Computed values

| crystal | symmetry | system | functional | frequency of the lowest Γ-point optical mode (negative values denote imaginary frequencies) [cm^-1] |
|---|---|---|---|---|
| Li$_{3}$Bi | P6$_{3}$/mmc, No. 194 | under uniaxial strain of +2.4% in the [11$\bar{2}$0] direction | PET-OMat-S (machine-learned potential) | 36.13 |